First-principles data

- TiWCo4 [F-43m], ε_[110] = -3%, uniaxial: revTPSS density of states within about 0.2 eV of the Fermi level 1.495 states/eV per atom, spin polarisation near the Fermi level -22.85 %, largest spin moment on one atom 0.705 μB
- ZrS2, sheet: PET-OMAD-S (machine-learned potential) (remark: without LO-TO splitting) highest zone-center phonon frequency 337 cm⁻¹
- Pb2ZrSnO6 [P4/mmm]: r2SCAN (remark: doubtful) hole mass (harmonic mean over directions) 1.639 m_e
- LiNbSO [Pmm2], -0.8% uniaxial strain along [100]: PBE lattice constant a 3.187 Å, lattice constant b 3.719 Å, lattice constant c 5.166 Å, density 4.011 g/cm³, mean distance to the nearest neighbour 2.078 Å, shortest distance from S to its first shell of neighbours 2.390 Å
- ScIn2GaN4 [P3m1], +2.4% biaxial strain in the (0001) plane, other dimensions held: GLLB-SC hole mass (harmonic mean over directions) 0.796 m_e
- CoPt2NiGe4 [Pm], -0.8% uniaxial strain along [100]: vdW-DF-C09 volume 14.8 Å³ per atom
- orthorhombic SiSe2, (001)-plane biaxial strain: -0.75%: r²SCAN+D3(BJ) mean electron effective mass 0.65 electron masses
- TaNb3N4 [P-6m2], ε_[11-20] = -0.8%, uniaxial: PET-MAD-S 1.6 (machine-learned potential) energy relative to the unstrained cell 1.014 meV/atom, uniaxial stress, positive in tension -3.647 GPa
- Mo3ReS7Te [P3m1]: rVV10 volume 19.2 Å³ per atom
- PdAg5Sn2 [Pmm2]: PBE volume 18.8 Å³ per atom
- MnPS3 [C2/m], ε_[010] = +1.5%, uniaxial: LDA (remark: doubtful) hole mass (harmonic mean over directions) 1.054 m_e
- MnP-type PtGe [Pnma], +6.75% shear strain between [001] and [010]: PBE calculated band gap 0.00 eV [measured: unstrained PtGe (B31, Pnma): band gap 0 eV (a metal, no gap)]